Calculated properties

TaNbMoRh (F-43m) by r2SCAN → ρ(300 K) 37.8 uOhm cm